Simulation summary

PBE run on ordered NaReAs₀.₅P₀.₅ (P4mm), (001)-plane biaxial strain: +1.5% finished: near-Fermi-level density of states (DOS, window half-width ≈ 0.2 eV) = 0.532 states/eV per atom, strain energy per atom = 5.003 meV atom⁻¹, mean in-plane normal stress in the tension-positive convention = 2.819 GPa
PBEsol run on NaSn₃ (Pm-3m), +2.4% [001] uniaxial strain finished: near-Fermi-level density of states (DOS, window half-width ≈ 0.2 eV) = 0.434 states/eV per atom, σ_uniaxial (tensile > 0) = 0.535 GPa
revTPSS run on TaHfC₂ (P-3m1) finished: near-Fermi-level density of states (DOS, window half-width ≈ 0.2 eV) = 0.288 states/eV per atom, average band velocity magnitude at E_F = 6.007 10⁵ m/s
TPSS run on ordered Ta₀.₅Nb₀.₅P (R-3m) finished: near-Fermi-level density of states (DOS, window half-width ≈ 0.2 eV) = 0.734 states/eV per atom
PBEsol run on TiPtNi₂Si₄ (Pm), uniaxial [001] strain of +1.5%, laterally clamped finished: near-Fermi-level density of states (DOS, window half-width ≈ 0.2 eV) = 0.510 states/eV per atom, strain energy per atom = 2.388 meV atom⁻¹, σ_uniaxial (tensile > 0) = 3.879 GPa
PBEsol run on Au₂PdSn (P-6m2) finished: near-Fermi-level density of states (DOS, window half-width ≈ 0.2 eV) = 0.473 states/eV per atom, polarization-averaged intraband plasma energy = 6.360 eV, basal-plane Drude plasma energy ħω_p = 6.477 eV, intraband plasma frequency ω_p (E ∥ c) = 6.119 eV, (ρλ)_avg over directions = 10.49 10⁻¹⁶ Ω m², basal-plane ρλ = 10.51 10⁻¹⁶ Ω m²
vdW-DF-cx run on VMo₄ (Fmmm), -3% [100] uniaxial strain finished: near-Fermi-level density of states (DOS, window half-width ≈ 0.2 eV) = 0.581 states/eV per atom
RPBE run on WPI (P-6m2) finished: near-Fermi-level density of states (DOS, window half-width ≈ 0.2 eV) = 0.534 states/eV per atom